Computed values

Al$_{\mathrm{Zn}}$ (site 1 of 2) in CrZn$_{6}$ (No. 139) (substituted fraction x = 1/24) was studied in SevenNet-0 (machine-learned potential), where its substitution energy equals -0.19 eV.

Within PBEsol, Zn$_{\mathrm{Fe}}$ (13-fold site) in Fe$_{5}$Al$_{8}$ (No. 217) (substituted fraction x = 1/10) is found to have a substitution energy of 0.42 eV.

Sn substituting for Ge in CaLaPd4Ge2 (P-6m2) (1 in 8) was studied in r2SCAN, where its substitution energy equals -0.04 eV.

B$_{\mathrm{Si}}$ in Hf$_{2}$ZrSiC$_{4}$ (No. 156) (substituted fraction x = 1/4) was studied in r2SCAN, where its substitution energy equals 1.84 eV.

Within AM05, Sb substituting for Sn in Au7AgIn2Sn2 (C2/m) (1 in 4) (remark: doubtful: it includes the strain energy of another functional's geometry) is found to have a substitution energy of 0.13 eV.

Within mBEEF, Hf$_{\mathrm{Sc}}$ in ScZrTe (No. 129) (substituted fraction x = 1/8) (remark: doubtful: it includes the strain energy of another functional's geometry) is found to have a substitution energy of 1.07 eV.

N$_{\mathrm{B}}$ (9-fold site) in ZrNbB$_{2}$ (No. 5) (substituted fraction x = 1/14) was studied in PBEsol, where its substitution energy equals 0.71 eV.

As substituting for Sb (4-fold site) in La2Ni4GeSb3 (P-4m2) (1 in 12) was studied in r²SCAN+rVV10, where its substitution energy equals -0.56 eV.